First-principles data

Crystal  Space group  System  Functional  Remark  Result
the aqueous cleavage of the In-As bond of In(OH)2(H2O)-AsH2 (a cluster model of InAs) by HF  -  no further explicit waters, etchant at 1 mol/L, a second alternative to the lowest path found, a path on which the metal first binds the new group  ωB97M-V/C-PCM//B3LYP-D4  this method missed its lab check; the metal has fewer neighbors than in many solids, so may react far more easily than its film; the metal may hold too few waters; ωB97M-V's barriers on metals are below measured ones  Gibbs free energy barrier at 25 °C (largest rise from the reactants or any preceding minimum) 152.8 kJ/mol
Mg1 O1  -  B_Mg–Li_Mg, charge +1, spin 1/2, about Cs symmetry, nucleus: B with 3 O at 1.39 to 1.42 Å, 2 Mg at 2.41 Å and 1 Li at 2.44 Å, part of the defect, 2.79 Å from the atom with the most spin  DD-PBE0 on HSE06 geometries  HSE06, which gave the structure, may spread the hole too far  isotropic ¹¹B hyperfine coupling constant -0.16 MHz; dipolar hyperfine coupling T of ¹¹B (A∥ = a_iso + 2T) 0.99 MHz; boron-11 quadrupole coupling constant (QCC) 3.56 MHz; net spin within the atom's Voronoi cell -0.002 electrons
ordinary-density a-SiO2 constructed with a bond-switching algorithm  -  reaction Si-O + H2 → Si-H + H-O of one molecule with one Si-O bond, single reaction site picked for a low TS: breaking bond 1.64 Å, first shell of attacked Si 4 O, first shell of leaving O 2 Si, angle at leaving atom 129°  r2SCAN on r2SCAN+rVV10 geometries  not checked against measurements; the glass is a bond-switching model  ΔE(free molecule + empty glass → pre-reaction complex) -0.02 eV
gas-phase conversion of Nb(NH2)Cl4 to Nb(NH2)2Cl3 via protonolysis by NH3 with release of HCl  -  -  PBE0-D3(BJ)//ωB97X-D3(BJ)  the same calculation in ωB97M-V missed its lab check on activation energies; the saddle lies below the separated products; a lower saddle may exist  ΔH‡ (298 K, singlet path, vs. separated reactants) 44.7 kJ/mol
zinc blende AlN with In on 16.7% of the cation sites and Gd on 16.7% of the cation sites  -  stress-free, one quasi-random Al32In8Gd8N48 cell  r²SCAN  not checked against measurements  ΔE vs. wurtzite (B4) 42.2 meV per formula unit
polar orthorhombic HfO2 (space group 29) with cation-site Mg at 6.25% and compensating O vacancies on 3.12% of the O sublattice  -  coherent with the (111) plane of the polar phase at +2% biaxial strain, in its own most stable orientation, one SQS supercell (Hf30Mg2O62)  r²SCAN  not checked against measurements  ΔE vs. polar Pca21 film 0.5 meV per formula unit
α-Al2O3(0001) hydroxylated to 15.3 bridging OH/nm²  -  reaction O-GaMe2* + H2O → O-GaMe(OH)* + CH4 (co-reactant's ligand exchange; following O-H* + GaMe3 → O-GaMe2* + CH4; the grafted Ga is bonded to one O and one OH of the surface), periodic cell with a 1.37 nm² cross section  RPBE//r2SCAN+rVV10  not checked against measurements  energy of the separated products relative to the separated reactants -0.83 eV; ΔE_rxn (separated reactants → separated products, best site found) -1.11 eV; energy of the adsorbed products relative to the separated reactants, prior to desorption -0.71 eV; volatile by-product desorption energy -0.12 eV
loss of one H atom from adsorbed HCHO to the Ir(111) surface, leaving HCO* and H*, at a PF3 precoverage of 2.9 per nm²  -  simulation cell of 1.03 nm² in the surface plane  RPBE//rev-vdW-DF2  any barrier to entering the layer is left out; the saddle is mainly another motion than the bond's breaking  E_TS relative to the gas-phase reactant -0.11 eV
a 6-atom Sn cluster on W(110), with half a layer of O in threefold hollows (2×1)  -  lowest form found, unreacted with the surface  PBEsol  the same calculation in r2SCAN+rVV10 missed its lab check; a larger cell may hold a lower, longer shape; the flat form isn't level  energy cost of dividing into two surface-bound clusters with 4 and 2 atoms 0.13 eV
diamond cubic Si  Fd-3m  Pt on Si's site next to S on Si's site, charge 0, spin 1, about C3v symmetry, nucleus: Pt with 3 Si at 2.32 to 2.33 Å and 1 S at 2.42 Å, part of the defect and with the most spin  r2SCAN on HSE06 geometries  transition-metal guests' couplings missed their lab check; the ground state is unsure; sensitive to the k-mesh; rough, as it's sensitive to the k-mesh; the orbital term is left out, and may be large; in a test radical the isotropic part was over 25% off the all-electron value  anisotropic ¹⁹⁵Pt hyperfine coupling constant b (A∥ = a + 2b) -134 MHz
reaction Ni(Me-amd)2(g) + 4 AlH3(N(CH3)3)(g) → NiAl3(s) + AlH2(Me-amd)(g) + CH3NC(CH3)NCH2(g) + 4 N(CH3)3(g) + 11/2 H2(g)  -  Me-amd: N,N'-dimethylacetamidinate  ωB97M-V with measured sublimation enthalpies and rev-vdW-DF2's formation energy of the solid  this method missed its lab check  heat of reaction at 298 K (ΔH) -1.68 eV
beta-Ga2O3  C2/m  Ca on Ga's site next to a vacancy of O, on the Ga site with 4 O neighbours at a mean 1.84 Å and the O site with 3 Ga neighbours at a mean 1.91 Å, net spin 1 μB at charge +2 and 0 μB at charge +1, in a metastable form at charge +1  DD-r2SCAN  such values missed their lab check  free-to-bound emission linewidth at 0 K (electron capture in charge state +2) 0.60 eV
nitrogen-doped polar orthorhombic HfO2 (space group Pca2_1), N on 3.12% of anion sites, compensating V_O on 1.56% of O sites  -  (001) thin film biaxially strained by -2%, Hf32O61N2 simulation cell, single-domain state, x_1 along the long axis, x_3 along P measured from fluorite  LDA  not checked against measurements  second-order elastic constant C44 92 GPa; second-order elastic constant C55 105 GPa; second-order elastic constant C66 147 GPa
monoclinic HfO2  P21/c  Br on O's site, charge 0, spin 1/2, on the O site with 3 Hf at a mean 2.08 Å, about C1 symmetry, nucleus: Hf with 7 O at 2.04 to 2.23 Å, 3.24 Å from the atom with the most spin  PBEsol on HSE06 geometries  -  net spin within the atom's Voronoi cell 0.043 electrons
S-for-anion substituted P42/nmc Hf0.5Zr0.5O2, 1.56% of the anion sites  -  zero stress, one Hf16Zr16O63S special quasirandom structure (SQS)  r2SCAN+rVV10  -  S effective coordination number 3.9; average first-shell bond length of S 2.496 Å
substitutional H at the Si site 1.9 Å below the Co/Si-terminated CoSi2(110) surface  -  -  r2SCAN+rVV10 on rescaled rev-vdW-DF2 geometries  the same calculation in rev-vdW-DF2 missed its lab check on pure metals  substitution energy of H for Si, H from gaseous ½ H2, Si returned to solid Si 1.75 eV; energy of the impurity at this site relative to the same kind of site 3.8 Å deep (negative means more stable here) -0.45 eV
isolated Ta adatom on Cu(111) under 1.5% biaxial compressive strain  -  -  r2SCAN+rVV10  -  shortest distance to an Cu atom at the transition state of the lowest-barrier hop 2.40 Å; z_TS − z_top(clean) for the lowest-barrier hop 1.85 Å; Bader charge at the saddle point for the most favorable hop 0.66 e; absolute Hirshfeld spin moment of the adatom at the saddle point of the easiest hop 2.04 μB
gas-phase oxidative addition MoHCp(CO)2 + SiH2Cl2 → MoH(SiH2Cl)CpCl(CO)2  -  -  r2SCAN-D4//ωB97X-D3(BJ)  the same calculation in ωB97M-V missed its lab check on activation energies  ΔH‡ (298 K, singlet path, vs. separated reactants) -53.3 kJ/mol
Nb(110) (clean surface)  -  ordered monolayer of the thiol C18H38S (R-SH → RS* + ½ H2, R = octadecyl)  r2SCAN+rVV10 on rev-vdW-DF2 geometries  not checked against measurements; a small difference, which magnifies errors  grafting energy per additional molecule between grafting densities of 3.72 and 4.34 nm⁻² (negative = favourable) -4.5 eV; grafting energy per additional molecule between grafting densities of 4.34 and 5.21 nm⁻² (negative = favourable) -3.4 eV
hydroxylated monoclinic ZrO2(-111), with 4.5 bridging OH per nm²  -  Cl atom (in Cl4Ta; bonded to Ta, and to Zr of the surface; accepting an H bond from O; Cl-Ta 2.47 Å, Cl-surface Zr 2.68 Å) of the adsorbed product of the step O-H* + TaCl5 → O-TaCl4* + HCl, coverage 0.75 per nm²  PBEsol ΔSCF on r2SCAN+rVV10 geometries  not checked against measurements; the product may have lower forms  Cl 2p3/2 binding energy shift with respect to the mean Cl bonded to Ta in the free TaCl5 molecule (5 atoms) -2.27 eV
aqueous cleavage of the Si-O bond of Si(OH)F2-OH by F⁻ with NH4⁺  -  3 additional explicit water molecules, 1 M preassociated etchant, associative pathway  LC-ωPBE-D3(BJ)/SMD//B3LYP-D4  this method missed its lab check  Gibbs free energy barrier at 25 °C (largest rise from the reactants or any preceding minimum) 53.5 kJ/mol; log₁₀(k_TST/s⁻¹) per bond (25 °C, [preassociated etchant] = 1 M) 3.4
a-LaAlO3  -  one H2 molecule  PBE0-D3(BJ) on r2SCAN+rVV10 geometries  not checked against measurements; a learned potential made the glass; in some cells a lower site may be missing, or a structure isn't fully relaxed  solution energy E_sol at the lowest-energy site (gas-phase reference, negative = bound, median over 5 simulation cells) -0.04 eV
rhombohedral Ga1 In1 O4 Zn1  R3m, no. 160  Gd_Zn, modeled as ordered, q = +1 defects at 1E20/cm³, 300 K, single-mode relaxation-time approximation, no phonon scattering by electrons or holes  PBEsol (partly with r2SCAN force constants) + T-matrix and Boltzmann transport  the same calculation in r2SCAN missed its lab check on dopants that give free carriers; the defect's scattering is probably a little low; the real, disordered material conducts heat much less well  phonon frequency at 50% cumulative lattice thermal conductivity 1.3 THz; cutoff phonon mean free path for 50% accumulation of κ_lat 150 nm
H-covered 4H-SiC(0001) with one adatom bound to each topmost Si  -  etch step (*C)3Si(OH) + H2O(g) → (*C)2Si(OH)2 + *CH (H2O breaking the Si-C back bond), periodic slab with a lateral area of 0.98 nm²  HSE06-D3(BJ)//r2SCAN+rVV10  on the hexagonally stacked one of this polytype's two terraces  computed initial thin-slab band gap including surface states 3.42 eV; energy of the highest occupied state of the initial slab, referenced to vacuum -6.41 eV; slab LUMO energy vs. vacuum before the reaction step -2.99 eV; computed E_gap (thin slab, incl. surface states, TS) 3.37 eV; computed HOMO–LUMO gap of the thin slab with the reaction products adsorbed, including surface states 3.38 eV